Computed values

optB86b-vdW predicts that an Ag dopant on a Zn site in LiZn₃ (#194) (Ag doping level: 8.33%) (remark: doubtful: the k-mesh, or the interpolation on it, may be too coarse) has a N(E) within ~0.4 eV of EF of 0.269 states/eV per atom.
GGA-PBE predicts that a B dopant on a Si site (site 3 of 5) in SnSi₅Ge₆ (#156) (substituted fraction x = 1/15) has an energy of substitution of 0.70 eV.